Simulation summary

formula; space group; case; functional; remark; result
pristine copper (111) substrate; -; "C atom (in C3H11AlN; bonded to 3 H and N; one of 3 alike) of reacted AlH3(NMe3) (split into C3H11AlN (on Cu) and H (on Cu)), at a coverage of 1.14/nm²"; r2SCAN ΔSCF on r2SCAN+rVV10 geometries; "its lab check passed, but had no case like this; other products may be lower; the hole is probably overscreened in this small cell"; Fermi-referenced C 1s XPS binding energy calibrated to a single measured peak 286.99 eV
adsorbed H atom on Si-precovered Mo(110), Si precoverage 14.3 × 10¹⁴ cm⁻²; -; A = 1.12 nm²; rev-vdW-DF2; this method missed its lab check on clean surfaces; "reaction energy of formation from gaseous H₂ -0.31 eV; change in adsorbate binding energy from the clean surface (positive = weakened, negative = strengthened) 0.39 eV"
LuAgPb; P6̄2m; DFT-r2SCAN optimised crystal structure; hybrid DFT (HSE06); -; ⟨v_F⟩ 5.24 ×10⁵ m/s
a free-standing (010) film of 8 cation layers cut from polar orthorhombic (Pca21) ZrO2; -; polar axis c, in-plane lattice relaxed, with areas as cut, bare; r2SCAN+rVV10; not checked against measurements; "eff. coordination no., cation layer 1 from the surface, avg. of both faces 5.4; eff. coordination no., cation layer 2 from the surface, avg. of both faces 6.8; eff. coordination no., cation layer 3 from the surface, avg. of both faces 6.8; eff. coordination no., cation layer 4 from the surface, avg. of both faces 6.8"
loss of one Cl atom from adsorbed AlCl₂I to the Al/Ir-terminated IrAl(110) surface, leaving AlClI* and Cl*; -; -; rev-vdW-DF2; "the saddle has no imaginary mode on a rigid slab; the saddle is mainly another motion than the bond's breaking"; "TS Al···Cl distance (bond cleavage) 3.63 Å; Q_ads^TS (Bader, net) 0.13 e; zero-point vibrational energy correction to the forward reaction barrier -0.01 eV"
Na₂HgPb; Cmcm; crystal structure from r²SCAN, lattice constants ordered c < b < a; HSE06 + Boltzmann transport with a constant mean free path; "the same calculation in r2SCAN missed its lab check; a component's sign depends on the scattering that is assumed; so anisotropic that a polycrystal's value can lie far from the mean"; "ordinary low-field Hall coefficient R_H for B ∥ a at 295 K (negative for electrons) 10.9 ×10⁻¹⁰ m³/C; ordinary R_H at 295 K (H ∥ b, low-field limit, negative if electron-like) 90.5 ×10⁻¹⁰ m³/C; low-field ordinary Hall coefficient R_H at 295 K for B ∥ c 83.2 ×10⁻¹⁰ m³/C; directional mean of the ordinary Hall coefficient for ω_cτ ≪ 1 at 295 K (R_H < 0 for electrons) 61.5 ×10⁻¹⁰ m³/C"
gaseous Te(NHtBu)2; -; -; PBE0-D3(BJ); -; "permanent electric dipole moment 1.94 D; HOMO energy, E_HOMO -5.84 eV; computed H-L gap 5.47 eV; zero-point vibrational energy 724.7 kJ/mol; S°(298 K) 507 J/(mol K); harmonic wavenumber of the strongest infrared band 1245 cm^-1"
N-precovered Ru(0001) (3.9 N per nm²) with adsorbed CNC(CH₂)NC; -; A = 1.02 nm²; rev-vdW-DF2; "this method missed its lab check on clean surfaces; the layer rearranges into a higher form than its reference, and a lower one may exist; the search may have missed a lower arrangement of the layer"; "ΔE_f (vs. CH₄(g), NH₃(g), H₂(g)) 6.36 eV; change in adsorbate binding energy from the clean surface (positive = weakened, negative = strengthened) 1.12 eV"
amorphous phase of InGaZnO₄ (3 K/ps quench); -; O atom (bonded to 1 In, 1 Ga and 1 Zn at 1.92 to 2.10 Å), defect-free, melt-quenched sample 3; DFT (r2SCAN); "such values missed their lab check; a learned potential made the glass; the sign means little, as η is near 1"; "¹⁷O quadrupole coupling constant (C_Q) 3.42 MHz; quadrupole asymmetry parameter η 0.96"
the gas-phase reaction AgCl(NH3) → AgCl + NH3; -; -; PBE0-D3(BJ); -; "Ag-N internuclear distance to the outgoing ligand in the undissociated reactant 2.158 Å; total Mayer-Wiberg bond order to the leaving ligand 0.31; relaxed force constant of the breaking bond 115 N/m; q_Bader(leaving ligand) in the reactant 0.17 e; D_e (frozen fragment geometries) 132 kJ/mol"
an As dangling bond (backed by one Al, one Ga and one In) with added H near the interface of Al2O3 on As-terminated In0.5Ga0.5As(001); -; 0.8 Å into the In0.5Ga0.5As from interface 2, the lower As-terminated (001) face of In0.5Ga0.5As against Al2O3; DFT (r2SCAN); "one site in one model; shallow levels aren't counted; a lower structure may be missing"; stable charge from the valence band maximum to the conduction band minimum of In₀.₅Ga₀.₅As 0.00 e
amorphous SiO₂ surface bearing 4.1 OH groups per nm²; -; "reaction O-H* + Ru(C6H6)(chd) → O-Ru(C6H6)(chd·H)* (Ru(C6H6)(chd) = (benzene)(1,3-cyclohexadiene)ruthenium) at a full inhibitor layer of acetic acid (bound by AcOH + OH* → C2H3O2* + H2O; 3.4 per nm²), supercell area of 1.45 nm²"; rev-vdW-DF2//r2SCAN+rVV10; "not checked against measurements; a spectator ligand has slipped on or left its metal; one patch of a glass that a learned potential made; the slab has a lower form"; "transition-state energy relative to the separated reactants 1.99 eV; activation barrier relative to the adsorbed state 2.65 eV; ΔE_TS = E_TS(with inhibitor) − E_TS(without inhibitor), best site on each surface 2.22 eV; reaction energy from the separated reactants to the adsorbed products 0.77 eV"
CuAl₂; I4/mcm; Si diffusion via vacancies, occupying the Al lattice site, associated with a missing Al atom; RPBE on r2SCAN geometries; "not checked against measurements; an upper bound; activation energies built on it missed their lab check"; "3D migration barrier 0.74 eV; energy of the highest solute–vacancy exchange transition state above the lowest-energy solute–vacancy pair 0.73 eV"
bilayer of α-In2Se3 (fourfold side down) on α-In2Se3 (fourfold side up) sliding from AcBbA BaAcB to AcBbA CbBaC stacking; -; stacking written from the bottom layer up, anion sites capitalized; DFT-LDA; "not checked against measurements; a change to the β form may be easier than sliding"; "sliding barrier (out of AcBbA CbBaC stacking) 27.15 meV per unit cell; sliding barrier per area (out of AcBbA CbBaC stacking) 1.978 meV/Å²; sliding barrier (out of AcBbA BaAcB stacking) 17.20 meV per unit cell"
one aluminum atom incorporated at the ruthenium lattice site 1.3 Å below the RuAl (100) surface terminated by aluminum; -; -; RPBE on rescaled rev-vdW-DF2 geometries; the same calculation in rev-vdW-DF2 missed its lab check on pure metals; "substitutional energy of Al at the Ru site (μ_Al and μ_Ru from the pure solids) 1.08 eV; energy of segregation from the corresponding site 4.3 Å deep to this site (negative if favorable) 0.91 eV"
the gas-phase dissociative electron attachment e⁻ + ReOF → ReO + F⁻; -; -; r2SCAN-D4//ωB97X-D3(BJ); "not checked against measurements; a ground state's spin is unsure; lacks the spin-orbit correction"; thermodynamic threshold (T = 0 K) 2.84 eV
Al₂O₃/Al₀.₂₅Ga₀.₇₅N(0001) stack; -; "Ga atom (bonded to 4 N at 1.95 to 1.96 Å; 6.0 Å into the Al0.25Ga0.75N from the interface at the Ga face (0001) of Al0.25Ga0.75N) in a stack"; r2SCAN ΔSCF on HSE06 geometries; "atoms' shifts narrowly missed their lab check; one small model of the interface; the glass has partly ordered"; Ga 2p BE shift (reference: mean peak position inside the Al₀.₂₅Ga₀.₇₅N) 0.00 eV
gas-phase ion-pair formation e⁻ + Mo(CO)4(NMe3) → Mo(CO)3(NMe3)⁻ + CO⁺ + e⁻; -; -; ωB97M-V//ωB97X-D3(BJ); not checked against measurements; thermodynamic threshold (T = 0 K) 15.13 eV
4H-SiC; P63mc; Te on C's site, 4H polytype, quasi-cubic (k) C site, charge +2, no free-carrier scattering, 1e20 defects/cm³, 300 K, relaxation-time approximation; PBEsol (partly with r2SCAN force constants) + T-matrix and Boltzmann transport; "the same calculation in r2SCAN missed its lab check on dopants that give free carriers; the defect's scattering is probably a little low; from a small supercell, whose images affect the defect strongly"; "frequency below which phonons carry 50% of the heat 2.6 THz; cutoff phonon mean free path for 50% accumulation of κ_lat 240 nm"
shorted ferroelectric capacitor of (001)-oriented HfO₂ (space group Pca2_1) with LaO-terminated LaNiO₃(001) electrodes; -; 8 cation planes thick, cubic perovskite LaNiO3 strained to fit the film, abrupt single-domain model, polarization counted from cubic fluorite; RPBE on r2SCAN+rVV10 geometries; "the same calculation in r2SCAN+rVV10 missed its lab check; the electrode is strained by up to 6.6%; an electrode reconstructed; includes any change in the interface's bonding"; electron barrier change ΔΦ_n upon polarization switching (away from the electrode minus toward it) 0.28 eV
initially bare wurtzite ZnO(101̄0) after substitution of 6.0 O/nm² by S; -; reaction O(surface) + 1/2 S2(g) → S(surface) + 1/2 O2(g), cell area 1.34 nm²; RPBE//r2SCAN+rVV10; not checked against measurements; coverage-averaged reaction energy, 0 → this coverage 0.75 eV
gaseous [MoOF4]2; -; -; PBE0-D3(BJ); -; "Mo-O bond length (central atom to ligand) 1.633 Å; r_min(Mo–F), centre to ligand 1.827 Å; d_max(Mo-F), center to ligand 2.411 Å; central Mo atomic charge from intrinsic atomic orbitals 2.15 e; Bader charge of the central Mo atom 3.07 e; through-space distance between the two central atoms 3.574 Å"
reaction H₃PO₄ + Si₂H₆ → P(O)(OH)₂(OSiH₃) + SiH₄ in aqueous solution; -; 1 M in pure H2O, no dissociation, no explicit solvent waters; LC-ωPBE-D3(BJ)/SMD//B3LYP-D4; checked against only a few measurements; ΔG of reaction (25 °C) -69.9 kJ/mol
reaction MoI₄(g) + 6 SiH₂I₂(g) → MoSi₂(s) + 4 SiI₄(g) + 6 H₂(g); -; -; CCSD(T) with measured sublimation enthalpies and rev-vdW-DF2's formation energy of the solid; -; ΔH(298 K) of reaction -4.39 eV